Simulation summary

HSE06@PBE predicts that ordered In0.25Ga0.25Al0.5P (#115) has a computed band gap of 2.3 eV.